Simulation summary

Formula; Space group; Theory; Remark; Structural energy difference relative to the C2/c form [meV atom⁻¹]
rutile-type silicon(IV) oxide; -; non-SCC DFTB (tight binding); -; 165.4
VPO5 (oxovanadium(V) phosphate); P4/nmm, tetragonal; GGA-PBE; doubtful: it includes the strain energy of another functional's geometry; -62.27
ferroelectric lithium metaniobate; -; MACE-MPA-0 (machine-learned potential); -; -32.02